Simulation summary

With DFT (r2SCAN), we obtain for Chevrel-phase LaMo6Se8 a magnetic moment of 0.05 μB/atom.